DFT results

| crystal | space group | case | functional | remark | electron affinity [eV] | experiment |
|---|---|---|---|---|---|---|
| rhombohedral RbNbCl6 | R-3m | (11-20) surface plane, film thickness 14.4 Å | hybrid DFT (HSE06) | - | 5.04 | - |
| trigonal Ac2S2Te | P-3m1 | (11-20) surface plane, film thickness 4.8 Å | TASK | - | 1.06 | - |
| ZrSn3Se8 | P2/m | sheet, 2 layers | HISS | - | 5.78 | - |
| hexagonal trimagnesium dinitride | P63/mmc | (10-10) surface plane, film thickness 12.0 Å | LAK | - | 2.90 | - |
| tetragonal CsRbBr2F2 | I4mm | (100) surface plane, film thickness 8.3 Å | DFT (PBEsol) | - | 2.96 | - |
| Cu2MoSe4 | P-42m | sheet, 1 layer | HSEsol | - | 4.22 | - |
| Mo5Se8Te2 | Cm | sheet, 2 layers | rVV10 | - | 4.05 | - |
| monoclinic CsTlF2 | C2/m | (001) surface plane, film thickness 10.8 Å | DFT (PBEsol) | - | 1.91 | - |
| ZrP2O6F2 | - | two-dimensional crystal | TASK | - | 2.64 | - |
| rock-salt lead polonide | - | (110) surface plane, film thickness 13.9 Å | hybrid DFT (HSE06) | - | 4.02 | - |
| monoclinic HfTeSe4 | P2/m | two-dimensional crystal, number of layers: 4 | LAK | - | 4.52 | - |
| 2H-YCuO2 | - | (11-20) surface plane, film thickness 8.8 Å | r2SCAN+D3(BJ) | - | 1.58 | - |
| monoclinic Ga4NP2As | Cm | (010) surface plane, film thickness 3.7 Å | DFT (r2SCAN) | - | 3.33 | - |
| BeZnTe2 | P3m1 | (11-20) surface, 4.1 Å film | DFT (r2SCAN) | - | 2.78 | - |
| orthorhombic barium magnesium tetrafluoride | Cmcm | (010) surface plane, film thickness 7.2 Å | DFT (LDA) | - | 1.99 | - |
| ScSeCl | - | two-dimensional crystal | HSE12 | - | 4.04 | - |
| SrIn2SnO6 | - | (11-20) film, about 11 Å thick (on the ordered crystal's own axes), with S for the outermost O | DFT (PBEsol) | - | 4.83 | - |
| rhombohedral copper indium disulfide | R3m | (11-20) surface plane, film thickness 3.9 Å | r2SCAN+D4 | - | 3.83 | CuInS2 (chalcopyrite, I-42d): electron affinity 4.04 eV |
| WMoSSe3 | - | point defect v(Se)[0] (site 2 of 3) in a sheet, supercell of 36 atoms | r2SCAN-L | doubtful | 4.46 | - |
| trigonal Ba2H3I | P-3m1 | (11-20) surface plane, film thickness 11.1 Å | DFT (LDA) | - | 1.28 | - |
| rhombohedral Cs2Rb2HgBi2 | R-3m | (11-20) surface plane, film thickness 15.9 Å | MS0 | - | 2.22 | - |
| rhombohedral Cd4ZnSTe4 | R3m | (11-20) surface plane, film thickness 4.4 Å | DFT (PBEsol) | - | 3.43 | - |
| orthorhombic Cd2ZnSSe2 | Cmc21 | (110) surface plane, film thickness 6.2 Å | HISS | - | 3.43 | - |
| monoclinic In3Ga2P3Sb2 | Cm | (010) surface plane, film thickness 8.4 Å | DFT (PBEsol) | - | 4.00 | - |